Calculated properties

According to LAK on r²SCAN geometries, an O atom (bonded to 1 Ga and 2 Zn; 3.14 Å from the defect) at an O vacancy holding one H (charge -1; as H on metal; the missing O was bonded to 4 Zn; nearest metals Zn at 1.9 Å, Zn at 2.0 Å, Zn at 2.1 Å, Zn at 2.2 Å and Zn at 3.4 Å) in amorphous gallium-zinc oxide (1:5 Ga:Zn) (remark: such values missed their lab check; a learned potential made the glass; it may ionize in a larger cell; metals trap two of the electrons, and in HSE06 such forms are almost never as stable as charge +1) has a ¹⁷O QCC (C_Q) of 3.41 MHz.
According to LAK on r²SCAN geometries, an O atom (bonded to 4 In; 2.93 Å from the defect) at interstitial H (charge -1; as H on metal; nearest metals In at 1.8 Å, In at 1.9 Å, In at 2.9 Å, In at 3.0 Å and Ga at 3.7 Å) in amorphous indium-gallium oxide (2:1 In:Ga) (remark: such values missed their lab check; a learned potential made the glass; usually not the lowest form at this charge; the sign means little, as η is near 1) has a ¹⁷O QCC (C_Q) of -1.51 MHz.
At the HSE06 on r²SCAN geometries level, an O atom (bonded to 2 Ga and 1 Zn; 3.02 Å from the defect) at an O vacancy holding one H (charge +1; as H on metal; the missing O was bonded to 3 Ga; nearest metals Ga at 1.7 Å, Ga at 2.1 Å, Ga at 3.0 Å, Ga at 3.0 Å and Zn at 3.1 Å) in amorphous gallium-zinc oxide (2:1 Ga:Zn) (remark: such values missed their lab check; a learned potential made the glass) shows a ¹⁷O QCC (C_Q) of 6.00 MHz.
According to LAK on r²SCAN geometries, an O atom (bonded to 3 Ga and 1 Zn; 3.04 Å from the defect) at an O vacancy (charge 0; the missing O was bonded to 2 Ga and 1 Zn; nearest metals Ga at 1.5 Å, Ga at 1.6 Å, Zn at 2.2 Å, Zn at 3.6 Å and Zn at 3.6 Å) in amorphous In-Ga-Zn oxide (In:Ga:Zn = 1:4:1) (remark: such values missed their lab check; a learned potential made the glass) has a ¹⁷O QCC (C_Q) of -1.98 MHz.